Computed values

At the MACE-MPA-0 (machine-learned potential) level, Zr substituting for Hf in HfPdSn in P63mc (1 in 12) shows a substitution energy E_sub of -0.27 eV.
According to PET-MAD-S 1.6 (machine-learned potential), C substituting for N (next to 2 Nb and 3 Ta) in TaNbN2 in P321 (1 in 18) has a substitution energy E_sub of 1.86 eV.
According to OFR2, a neutral Al interstitial in LaIrAl6 in P4/mmm (32-atom cell, from the pure elements) (remark: doubtful: it includes the strain energy of another functional's geometry) has a formation energy E_f of 0.60 eV.
At the HSE06 level, Ga-site Cd (CdGa) (next to 1 Ga and 3 Se) in a sheet of Ga3TeSeS (1 of 18 replaced) shows a calculated energy gap between occupied and unoccupied states of 0.000 eV.
At the vdW-DF-C09 level, In-site Hg (HgIn) in InSb (1 of 16 replaced) shows a calculated energy gap between occupied and unoccupied states of 0.000 eV.
At the r2SCAN+SOC level, Zr6N5 in C2/m shows a DOS within ~0.4 eV of E_F of 0.359 states/eV per atom.
At the PBEsol level, BaSrInGaO5 in Cm shows a D_calc of 5.985 g/cm^3, an average nearest-neighbor distance of 2.091 Å, a lattice constant a of 8.418 Å, a lattice parameter b of 15.33 Å, a cell parameter along the c axis of 5.834 Å and a lattice parameter β (conventional cell) of 133.8 °.
According to r2SCAN, Er substituting for In (11-fold site) in Ni2In3 in P-3m1 (1 in 18) (remark: doubtful: it includes the strain energy of another functional's geometry) has a substitution energy E_sub of -0.09 eV.
At the HSE06 level, MgAgO2 in Cmmm (remark: doubtful: it includes the strain energy of another functional's geometry) shows a ΔE_f of -1.31 eV/atom.
According to PET-OMat-S+D3(BJ) (machine-learned potential), Ga-site Ti (TiGa) (site 2 of 2) in beta-Ga2Se3 in Cc (1 of 12 replaced) has a substitution energy E_sub of -0.29 eV.
At the B3PW91 level, Sr4SnPbS6 in C2 shows a calculated band gap of 3.24 eV.
At the r2SCAN level, a (110)-oriented Sc2RuIr surface in Fm-3m (thickness t = 4.5 Å) shows a calculated band gap of 0.00 eV.
At the r2SCAN level, Sc2ZrPd in P4/mmm shows a volume per atom of 20.7 Å³ per atom.
According to MS-B86bl, Si-site As (AsSi) (12-fold site) in Ti10Si7 in P-31m (1 of 14 replaced) has a DOS within ~0.4 eV of E_F of 0.658 states/eV per atom.
According to r2SCAN, a neutral Co interstitial (Co_i) in 4H-SiC (supercell size: 72 atoms) has a net spin magnetic moment per cell of 1 μB and a largest local magnetic moment (spin contribution) of 0.706 μB.
According to HSE12s, Pt-site Rh (RhPt) in Sr2PtH4 in I4/mmm (1 of 5 replaced) has a calculated energy gap between occupied and unoccupied states of 0.584 eV and a net spin magnetic moment per cell of 1 μB.